Calculated properties

formula & symmetry & case & theory & remark & highest atom-resolved magnetic moment [Bohr magnetons] & minimum atomic magnetic moment m$_{min}$ (negative when opposite to the largest moment) [Bohr magnetons] & sum of local magnetic moments per 18-atom cell [Bohr magnetons] \\
\hline
Co (cobalt) & Fm-3m & suspended 0.99 nm diameter [110]-oriented nanowire, 18 atoms per repeat & RPBE on rescaled PBEsol geometries & a lower magnetic state may have been missed & 1.86 & 1.72 & 32.06 \\